Calculated properties

At the GGA-PBEsol level, a 2D sheet of UWO4F4 (remark: doubtful: the cell and its end members may not have kept one structure) shows an energy of mixing from UO2F2 and WO2F2 as such sheets of 7.450 meV/atom.